MoCr5 (C2/m)
functional: DFT-r2SCAN
electronic density of states near the Fermi level (within about 0.2 eV): 0.632 states/eV per atom

PbSn (P-6m2)
functional: r²SCAN+D3(BJ)
electronic density of states near the Fermi level (within about 0.2 eV): 0.141 states/eV per atom

ordered Y2Mg0.5Zn0.5 (P4/mmm)
functional: DFT-PBEsol
electronic density of states near the Fermi level (within about 0.2 eV): 1.432 states/eV per atom
polycrystalline shear modulus in the Voigt-Reuss-Hill approximation: 22.98 GPa
E_Hill: 59.05 GPa
C11: 72.13 GPa
C12: 33.01 GPa
C13: 38.66 GPa

Al2In2N2PAs (Pmm2), (100) plane strained biaxially by +2%
functional: TM
electronic density of states near the Fermi level (within about 0.2 eV): 0.202 states/eV per atom
energy difference ΔE with respect to the unstrained lattice: 5.496 meV/atom
average of the two in-plane principal stresses (tension taken as positive): 2.514 GPa

Nb2RuAl3 (R-3m)
functional: HISS
electronic density of states near the Fermi level (within about 0.2 eV): 0.590 states/eV per atom

Y2LuInO (P4/mmm)
functional: r²SCAN+D3(BJ)-ATM
electronic density of states near the Fermi level (within about 0.2 eV): 0.607 states/eV per atom

ZnTl2 (I4/mcm)
functional: WC
electronic density of states near the Fermi level (within about 0.2 eV): 0.435 states/eV per atom

TaTiC2 (Pmmn)
functional: SG4
electronic density of states near the Fermi level (within about 0.2 eV): 0.279 states/eV per atom

rock-salt titanium(III) nitride, (111) plane strained biaxially by -2.4%
functional: r²SCAN-L
electronic density of states near the Fermi level (within about 0.2 eV): 0.416 states/eV per atom
mean Fermi velocity ⟨vF⟩: 6.988 10⁵ m/s
energy difference ΔE with respect to the unstrained lattice: 20.93 meV/atom
average of the two in-plane principal stresses (tension taken as positive): -15.07 GPa

NbRuB (P-62m)
functional: DFT-PBEsol
electronic density of states near the Fermi level (within about 0.2 eV): 0.631 states/eV per atom
polycrystalline shear modulus in the Voigt-Reuss-Hill approximation: 154.0 GPa
E_Hill: 393.8 GPa
C11: 507.2 GPa
C12: 179.7 GPa
C13: 229.6 GPa

ordered AuGa0.25Al0.75 (P4/mmm)
functional: DFT-PBEsol
electronic density of states near the Fermi level (within about 0.2 eV): 0.349 states/eV per atom

TiNbRu2 (P4/mmm), +2.4% shear strain between [100] and [001]
functional: HSE12
electronic density of states near the Fermi level (within about 0.2 eV): 0.390 states/eV per atom
mean Fermi velocity ⟨vF⟩: 6.055 10⁵ m/s
energy difference ΔE with respect to the unstrained lattice: 2.910 meV/atom
shear stress: 2.623 GPa

LaPdGe2Si (I4mm), (100) plane strained biaxially by +1%
functional: OFR2
electronic density of states near the Fermi level (within about 0.2 eV): 0.255 states/eV per atom
average of the two in-plane principal stresses (tension taken as positive): 1.036 GPa

Sc2SbS (R-3m)
functional: SCAN
electronic density of states near the Fermi level (within about 0.2 eV): 0.458 states/eV per atom
mean Fermi velocity ⟨vF⟩: 4.807 10⁵ m/s

ZnHf4InC2 (P-6m2), in the MgHf4InC2 lattice
functional: DFT-PBEsol
electronic density of states near the Fermi level (within about 0.2 eV): 0.503 states/eV per atom

Al3Sc2Au2Zn (P-4m2)
functional: r²SCAN+SOC
electronic density of states near the Fermi level (within about 0.2 eV): 0.356 states/eV per atom